{"formula": "Hf2Ti6C5", "sg": "Cm", "case": "neutral Hf vacancy (3-fold site), 26-atom cell", "xc": "r2SCAN+SOC", "density of states within about 0.4 eV of the Fermi level [states/eV per atom]": 0.545}
{"formula": "Al4CuAg3La2", "sg": "C222, no. 21", "case": "Ba_La defect, sublattice concentration 1/6", "xc": "AM05", "density of states within about 0.4 eV of the Fermi level [states/eV per atom]": 0.630}